Computed values

crystal	space group	case	functional	result
Ni3La4Sb8	P-4m2	-	r2SCAN+rVV10	DOS within ~0.4 eV of E_F 0.581 states/eV per atom
Ga4Al4AsPSb6	Cm	-	PBEsol	DOS within ~0.4 eV of E_F 0.062 states/eV per atom; mixing enthalpy with respect to P3m1 Ga2Al2AsSb3 and P3m1 Ga2Al2PSb3 -0.393 meV per atom
Ni9Ti2Zr	C2/m	Mo-on-Ti substitution, 1 in 6	SG4	DOS within ~0.4 eV of E_F 0.460 states/eV per atom
Al4Hf2NbC6	R-3m	Pb substituting for Al (4-fold site), 1 in 16	N12	DOS within ~0.4 eV of E_F 0.153 states/eV per atom
MoRh2O6	P4_2/mnm	-	HSEsol	DOS within ~0.4 eV of E_F 0.054 states/eV per atom
Nb4Ta3N7	Amm2	Hf-on-Nb substitution (site 4 of 4), 25% Hf	optB88-vdW	DOS within ~0.4 eV of E_F 0.257 states/eV per atom
Mo4VSi10	I4/mmm	-	PBEsol	DOS within ~0.4 eV of E_F 0.212 states/eV per atom
ZnPt5	P4/mmm	-	r2SCAN+SOC	DOS within ~0.4 eV of E_F 0.965 states/eV per atom